Computed values

When p-type conduction in monoclinic La2SiO5 (lanthanum monosilicate) (C2/c) is calculated with HSE06+SOC, the maximum power factor divided by relaxation time at room temperature is 8.6 ×10¹⁰ W/(m K² s), the maximum power factor divided by relaxation time at 600 K is 11 ×10¹⁰ W/(m K² s) and the maximum power factor divided by relaxation time at 900 K is 10 ×10¹⁰ W/(m K² s). We ran HSE06+SOC on conduction-band electrons in monoclinic ZnMoO4 (zinc molybdenum oxide) (C2/c) and found that its maximum power factor divided by relaxation time at room temperature is 8.8 ×10¹⁰ W/(m K² s), its maximum power factor divided by relaxation time at 600 K is 20 ×10¹⁰ W/(m K² s) and its maximum power factor divided by relaxation time at 900 K is 28 ×10¹⁰ W/(m K² s).